| Compound | System | Functional | Remark | Result |
|---|---|---|---|---|
| As vacancy near the As-terminated In0.5Ga0.5As(001)/Al2O3 interface | at 6.8 Å into In0.5Ga0.5As off interface 1, the As-terminated In0.5Ga0.5As (001) upper face bordering Al2O3, with bonds to 2 Ga and 2 In | HSE06 | one site in one model; this method missed its lab check | isotropic hyperfine coupling constant A_iso of the 69Ga nucleus with the most spin density, charge state 0 1881.5 MHz |
| V_O defect in the vicinity of the interface between Al2O3 and the Ga-terminated (001) surface of GaAs | 0.1 Å into the amorphous Al2O3 from interface 2, the lower cation-terminated (001) face of GaAs against Al2O3, at a site bonded to 1 Al + 2 Ga | HSE06 | one site in one model; this method missed its lab check | isotropic hyperfine coupling constant A_iso of the 69Ga nucleus with the most spin density, charge state +1 449.6 MHz |
| V_N–H pair near the HfO2/GaN(0001) heterointerface | distance from interface 1 1.5 Å, within GaN, (0001) Ga-face in contact with HfO2 | HSE06 | one site in one model; this method missed its lab check | isotropic hyperfine coupling constant A_iso of the 69Ga nucleus with the most spin density, charge state +1 2306.9 MHz |
| an N vacancy near the interface of SiO2 on GaN(1-100) | 6.2 Å into the GaN from interface 1, at a site bonded to 4 Ga | HSE06 | one site in one model; this method missed its lab check | isotropic hyperfine coupling constant A_iso of the 69Ga nucleus with the most spin density, charge state 0 1343.1 MHz |
| Ge on Ga's site with added H near the interface of Si3N4 on the polar faces of GaN | 3.2 Å into the GaN from interface 1, the Ga face, (0001), of GaN against Si3N4 | HSE06 | one site in one model; the passivant doesn't stay bonded at the defect; its depth differs with its charge; this method missed its lab check | isotropic hyperfine coupling constant A_iso of the 69Ga nucleus with the most spin density, charge state +1 2535.0 MHz |